First-principles data

A surface Si atom (bonded to 3 Si, and to Ga of the adsorbate; 0.1 Å below the adsorbate-free surface's top heavy atom) beside intact adsorbed GaMe3 on bare Si(100), with buckled dimers (p(2×2)) (coverage 0.85 per nm²) was studied in r²SCAN+rVV10 (remark: at best metastable, as a reacted form is lower), where its minimum bond distance r$_{min}$(Si–Si) equals 2.32 Å, its length of the longest silicon–silicon bond equals 2.38 Å and its r(Si_surf–Ga_ads) equals 2.65 Å.
Within r²SCAN on HSE06 geometries, C on Si's site next to Mg on Si's site in alpha-quartz SiO2 in P3221 (charge -1, spin 1/2, about C1 symmetry, nucleus: Mg with 4 O at 1.87 to 2.00 Å, part of the defect, 3.67 Å from the atom with the most spin) is found to have an e²qQ/h for ²⁵Mg of 12.6 MHz and a ∫(ρ↑ − ρ↓) dV over the atom's Voronoi cell of 0.000 electrons.
Within PBEsol + Boltzmann transport with a constant relaxation time, epsilon-HfH2 in I4/mmm (r2SCAN structure) (remark: the same calculation in r2SCAN missed its lab check on Hall coefficients for a constant mean free path) is found to have a low-field Hall coefficient R$_{0}$ for H ∥ a at T = 295 K of -5.08 ×10⁻¹⁰ m³/C, an ordinary Hall coefficient R$_{0}$ in the low-field limit (T = 295 K, H ∥ c, negative for electrons) of -11.0 ×10⁻¹⁰ m³/C and an orientation-averaged normal Hall coefficient at 295 K (low field, negative for n-type conduction) of -7.04 ×10⁻¹⁰ m³/C.
The reaction [C4H7O]H* + RuO4 → [C4H7O]ORuO2(OH)* at a full inhibitor layer of butanal (bound by butanal → C4H8O*; 0.9 per nm²) on amorphous Si3N4 with 4.3 NH2 and 4.3 NH per nm² (1.16 nm² cell, gas at 10 Pa) was studied in transition-state theory on HSE06-D3(BJ)//r²SCAN+rVV10 (remark: not checked against measurements; its edge-sharing tetrahedra may be unusually reactive; its electronic state is in doubt; one patch of a glass that a learned potential made; the slab has a lower form; with estimated vibrations), where its Arrhenius activation energy of the reaction from the adsorbed state at 250 °C equals 0.53 eV, its log10[k(250 °C)/s⁻¹] for the adsorbed precursor state reacting equals 7.6, its log10(k$_{rev}$/s⁻¹) at 250 °C equals -12.6 and its log10 of the reaction probability at 250 °C equals -1.9.
wurtzite AlN with B on 8.33% of the cation sites ((0001) film at 0% biaxial strain, one quasi-random Al44B4N48 cell, single domain) was studied in r2SCAN (remark: the same calculation in r2SCAN+rVV10 missed its lab check), where its effective thin-film piezoelectric coefficient d$_{33}$,f (substrate-clamped, along the surface normal) equals 3.38 pm/V.
the gas-phase dissociative ionization e⁻ + AlCl2(OPh) → AlCl(OPh) + Cl⁺ + 2 e⁻ was studied in PBE0-D3(BJ)//ωB97X-D3(BJ) (remark: not checked against measurements), where its thermodynamic threshold (T = 0 K) equals 17.84 eV.
Within rev-vdW-DF2//r²SCAN+rVV10, tricarbonyl(1,3-cyclohexadiene)ruthenium adsorbed on a full inhibitor layer of butanethiol (bound by BuSH → C4H9S* + ½ H2; 5.7 per nm²), less one molecule per cell, on bare Ru(0001) slab (1.57 nm² supercell) (remark: not checked against measurements) is found to have an energy of molecular adsorption, with negative values meaning bound of -0.40 eV.
Within PBE0-D3(BJ), gaseous Pb(NEt2)4 is found to have a dipole moment of 0.30 D, a HOMO level of -5.54 eV, a calculated E$_{gap}$ (HOMO-LUMO) of 4.19 eV, a ZPVE of 1453.5 kJ mol⁻¹, a standard entropy S° at 298 K of 802 J/(mol K) and a harmonic wavenumber of the strongest infrared band of 2947 cm-1.
Within r2SCAN, interstitial O in amorphous In-Ga-O with an In/Ga atomic ratio of 3/1 (charge -2, as an oxide ion, with O bonded to Ga at 1.97 Å, In at 2.18 Å, In at 2.21 Å, In at 2.63 Å) (remark: a learned potential made the glass) is found to have a highest defect-mode frequency in the harmonic, fixed-host approximation of 498 cm-1 and an atoms-in-molecules (AIM) charge on that oxygen atom of -1.31 e.
polar orthorhombic (Pca21) ZrO2 with Sc on 6.25% of the cation sites and compensating vacancies on 1.56% of the O sites ((001) film at +3% biaxial strain, one quasi-random Zr30Sc2O63 cell, uniform polarization reversal through the tetragonal structure) was studied in r²SCAN+rVV10 (remark: not checked against measurements; the tetragonal structure is no minimum here, so the path may pass by others), where its energy of the switched state referenced to the as-built state, dopants staying on the same sites equals 5.2 meV per formula unit and its ferroelectric polarization P$_{s}$ along c, half of the total reversal 2P_s equals 37.5 μC/cm².
Within PBEsol + defect scattering theory, a vacant Ca site in CaSi in Cmcm (remark: not checked against measurements) is found to have a direction-averaged residual resistivity per atomic percent in the dilute limit of 27.7 μΩ cm per at.%.
Within ωB97M-V/C-PCM//B3LYP-D4, Si-Ge bond breaking by H2O in the water-solvated Si(GeH$_{3}$)$_{3}$-GeH$_{3}$ cluster model of SiGe (microsolvated by 3 additional waters, in pure water, direct adduct-free channel) (remark: this method missed its lab check; no saddle was found, so a constrained structure stands in for it) is found to have a Gibbs free energy ΔG of transition state 1 (where Si–O forms, Si–Ge breaks and H is transferred) relative to the reactants at infinite separation at 25 °C of 164.9 kJ mol⁻¹.